DFT results

* SrMgPt$_{2}$Si$_{2}$ [P$\bar{3}$m1, no. 164]: hybrid DFT (HSE06) computed E$_{gap}$ 0.00 eV
* Y4As3Sb [Cmmm], S substituting for As (site 1 of 2), 1 in 12: r²SCAN+SOC density of states within about 0.4 eV of the Fermi energy 0.123 states/eV per atom
* terbium orthotantalate(010) slab [C2/c], slab thickness = 5.5 Å: DFT-PBEsol CBM depth below vacuum 5.19 eV
* Y$_{2}$Ni$_{4}$CuAs$_{3}$ [P$\bar{4}$m2, no. 115], neutral point defect Y$_{i}$, 30-atom simulation cell, with respect to the elemental phases: DFT (LDA) (remark: doubtful: it includes the strain energy of another functional's geometry) energy of formation 1.97 eV
* V$_{6}$GeSb [Pm$\bar{3}$, no. 200], point defect Zn$_{Ge}$, sublattice concentration 1/4: r²SCAN-L density of states within about 0.4 eV of the Fermi energy 1.209 states/eV per atom
* Mg$_{2}$Pd$_{3}$Sb [P$\bar{3}$m1, no. 164]: DFT-PBEsol compression modulus 116 GPa
* FeRh3Al2 [P4/mmm], (101) surface, 11.2 Å film: DFT-PBEsol density of states within about 0.2 eV of the Fermi energy 0.550 states/eV per atom, spin polarization P close to the Fermi level -49.54 %, largest atomic spin magnetic moment 3.229 μB
* Ti$_{7}$MoC$_{4}$ [R3m, no. 160], neutral point defect V$_{Ti}$ (site 2 of 3), 24-atom simulation cell, with respect to the elemental phases: r²SCAN+SOC energy of formation 4.34 eV
* W$_{2}$Mo$_{2}$S$_{5}$Te$_{3}$ [Pm, no. 6], point defect Bi$_{Te}$ (site 1 of 3), sublattice concentration 1/6: r²SCAN+D3(BJ) a-axis lattice constant 5.705 Å, lattice parameter b 3.282 Å, unit cell dimension c 13.14 Å, mean dopant–neighbour distance over the 3 closest atoms 2.896 Å, relative change in mean atomic volume -0.059 %
* Ta$_{4}$V$_{9}$ [R$\bar{3}$m, no. 166]: vdW-DF2 density of states within about 0.4 eV of the Fermi energy 1.267 states/eV per atom
* ScAgP$_{2}$Se$_{6}$, point defect Te$_{Se}$ in a sheet, sublattice concentration 1/18: DFT-PBEsol CBM depth below vacuum 4.05 eV
* PdSnSe$_{4}$ [C2/m, no. 12], 2D sheet, 4 layers thick: r²SCAN+D3(BJ) CBM depth below vacuum 5.15 eV
* NbMoAs$_{3}$ [Cm, no. 8]: MS-PBEl density of states within about 0.4 eV of the Fermi energy 0.445 states/eV per atom
* Sc$_{7}$NiBr$_{12}$ [R$\bar{3}$, no. 148], neutral point defect V$_{Br}$ (site 2 of 2), simulation box of 40 atoms: DFT-PBEsol net μ$_{spin}$ per cell 2.989 μB, largest atomic spin magnetic moment 0.565 μB
* HfTe$_{3}$ (hafnium tritelluride) [P2$_{1}$/m, no. 11], point defect Sn$_{Hf}$, 25% Sn-doped: hybrid DFT (HSE06) density of states within about 0.4 eV of the Fermi energy 0.367 states/eV per atom
* BaGaAl [P$\bar{6}$m2, no. 187], (11$\bar{2}$0) facet, 4.4 Å thick film: vdW-DF-C09 (remark: doubtful: it includes the strain energy of another functional's geometry) E$_{surf}$ 0.94 J/m^2